Simulation summary

crystal	symmetry	theory	result
magnesium vanadium boride MgV2B6	P6/mmm	HLE17	average DOS within approximately ±0.2 eV of the Fermi level 0.302 states/eV per atom
Pb7 Se3 Te4	R3m	PBEsol	volume per atom 31.2 Å^3/atom